Computed values

We ran TM on GaAlIn2Se6 [P1, No. 1] (at 2 GPa) and found that its computed lowest direct bandgap is 1.322 eV.
We ran HSE06 hybrid DFT on In2AlLaO6 [R-3, No. 148] and found that its computed lowest direct bandgap is 4.206 eV.